DFT results

- orthorhombic Ge1 In2 Ni1 O6 (C222₁): r2SCAN+U net moment 0.0 μB/atom
- hexagonal As4 Ba3 Ga1 Na3 (P6₃mc): DFT-r2SCAN net moment 0.0 μB/atom
- monoclinic Al1 Bi1 V3 (P2₁/m): r2SCAN+rVV10 net moment 0.0 μB/atom
- orthorhombic Fe11 O16 (Imma): r2SCAN+U net moment 0.0 μB/atom
- cubic In1 Ir2 Y1 (Fm-3m): DFT-r2SCAN net moment 0.0 μB/atom
- rhombohedral Ga3 O6 Sc1 (R-3m): DFT-r2SCAN net moment 0.0 μB/atom
- triclinic Cu4 O4 S1 Te1 (P1): r2SCAN+rVV10 (remark: the magnetic order is undecided) net moment 0.1 μB/atom
- tetragonal Al1 Mn2 Mo3 Ru4 Zn2 (I4/mmm): DFT-r2SCAN (remark: the magnetic order is undecided) net moment 0.2 μB/atom
- hexagonal Ni5 Zn1 (P-62m): DFT-r2SCAN net moment 0.4 μB/atom
- orthorhombic As1 Cd1 P1 Si1 (I2₁2₁2₁): DFT-HSE06 net moment 0.0 μB/atom
- rhombohedral terbium orthoferrite (R3c): DFT-r2SCAN (remark: 4f moments left out) net moment 0.0 μB/atom
- Ba2InTaO6 (Fm-3m): r2SCANh net moment 0.0 μB/atom